## tetragonal Fe2PtPdNi2 (No. 123)
MACE-MPA-0 (machine-learned potential) results
volume per atom: 13.1 Å³/atom

## tetragonal Ba2AgAuO4 (No. 123)
GGA-PBEsol results
volume per atom: 18.1 Å³/atom

## tetragonal NbPd2 (No. 139)
MACE-MPA-0 (machine-learned potential) results
volume per atom: 16.5 Å³/atom

## monoclinic HfZrSe2H4 (No. 6)
AM05 results
volume per atom: 11.8 Å³/atom

## tetragonal Hf2Au3 (No. 129)
GGA-PBEsol results
volume per atom: 18.3 Å³/atom

## rhombohedral ErOF (No. 166)
GGA-PBEsol results
volume per atom: 12.8 Å³/atom

## orthorhombic ZrCuGa (No. 62)
GGA-PBEsol results
volume per atom: 16.0 Å³/atom

## FrAlPo2 (C2/c)
GGA-PBEsol results
volume per atom: 42.4 Å³/atom